Simulation summary

| Formula | Space group | Case | Functional | Result |
|---|---|---|---|---|
| PtVMoSe6 | - | neutral Mo-on-Se antisite (next to 2 Mo and 1 Pt) in a sheet, 27-atom cell | DFT (PBEsol) | z$_{max}$ − z$_{min}$ of the atomic positions 3.867 Å; average displacement of first-nearest-neighbor atoms away from the defect site 0.000 Å; maximum change in position of a host atom 0.479 Å |
| Ni2TeSe3 | - | neutral Ni vacancy (next to 4 Se and 2 Te) in a sheet, 36-atom cell | r2SCAN meta-GGA | z$_{max}$ − z$_{min}$ of the atomic positions 3.140 Å; average displacement of first-nearest-neighbor atoms away from the defect site -0.138 Å; maximum change in position of a host atom 2.049 Å |
| PtSe$_6$Ta$_2$ | - | neutral point defect V$_\text{Se}$ (site 1 of 3) in a sheet, 27-atom cell | r2SCAN meta-GGA | z$_{max}$ − z$_{min}$ of the atomic positions 4.194 Å; average displacement of first-nearest-neighbor atoms away from the defect site -0.102 Å; maximum change in position of a host atom 0.486 Å |
| I$_4$MgV | - | neutral point defect v$_\text{I}$ (next to 1 Mg and 2 V) in a sheet, 36-atom cell | HSE06 hybrid DFT | z$_{max}$ − z$_{min}$ of the atomic positions 3.380 Å; average displacement of first-nearest-neighbor atoms away from the defect site 0.053 Å; maximum change in position of a host atom 0.192 Å |
| NiO$_8$Pt$_3$ | - | neutral point defect V$_\text{Pt}$ in a sheet, 36-atom cell | DFT (PBEsol) | z$_{max}$ − z$_{min}$ of the atomic positions 2.122 Å; average displacement of first-nearest-neighbor atoms away from the defect site 0.213 Å; maximum change in position of a host atom 0.240 Å |
| S$_6$Sn$_2$Ti | R$\bar{3}$ | two-dimensional (2D) nanosheet, 2 layers | HSE06+D3 | z$_{max}$ − z$_{min}$ of the atomic positions 8.913 Å; average spacing between neighboring layers 6.057 Å |
| indium monotelluride (InTe) | - | neutral point defect V$_\text{Te}$ in a sheet, 36-atom cell | r2SCAN meta-GGA | z$_{max}$ − z$_{min}$ of the atomic positions 5.654 Å; average displacement of first-nearest-neighbor atoms away from the defect site -0.382 Å; maximum change in position of a host atom 0.430 Å |
| strontium hexafluorotitanate (SrTiF$_6$) | - | thin film exposing the (110) face, about 9 Å thick (on the ordered crystal's own axes), with H for the outermost F | DFT (PBEsol) | z$_{max}$ − z$_{min}$ of the atomic positions 8.853 Å; shortest interatomic distance between a substituted site and the remainder of the film 1.718 Å |
| Ga$_4$In$_2$S$_3$Te$_3$ | - | point defect Sb$_\text{Te}$ (next to 1 Ga and 2 In) in a sheet, 11.1% Sb | r2SCAN meta-GGA | z$_{max}$ − z$_{min}$ of the atomic positions 5.578 Å; mean distance between the dopant and its 3 nearest neighbours 2.814 Å; relative variation of the area per atom -1.198 % |
| GeInS$_3$ | - | neutral point defect V$_\text{In}$ in a sheet, 30-atom cell | r2SCAN meta-GGA | z$_{max}$ − z$_{min}$ of the atomic positions 8.531 Å; average displacement of first-nearest-neighbor atoms away from the defect site -0.047 Å; maximum change in position of a host atom 0.393 Å |
| SSe$_3$SnTi | - | neutral point defect Sn$_\text{Se}$ (site 4 of 6) in a sheet, 36-atom cell | r2SCAN meta-GGA | z$_{max}$ − z$_{min}$ of the atomic positions 3.892 Å; average displacement of first-nearest-neighbor atoms away from the defect site 0.350 Å; maximum change in position of a host atom 0.402 Å |
| Hf$_2$Se$_6$Ta | - | neutral point defect Hf$_\text{Ta}$ in a sheet, 36-atom cell | r2SCAN meta-GGA | z$_{max}$ − z$_{min}$ of the atomic positions 3.189 Å; average displacement of first-nearest-neighbor atoms away from the defect site 0.054 Å; maximum change in position of a host atom 0.061 Å |